## interstitial O near the a-HfO2/a-InGa3Zn2O8 interface, a-HfO2 side, 3.4 Å from interface 2, nearest neighbors 2 Hf and 1 O (q = +2), 3 Hf (q = -2)
HSE06 results
remark: one site in one model; includes a wider rearrangement of the stack; the defect moves or rebonds away from this site; not converged with the cell's size; its depth differs with its charge; this method missed its lab check; includes rebonding
mass-weighted atomic displacement on charge capture or emission, ΔQ (+1/-2): 29.4 amu^½ Å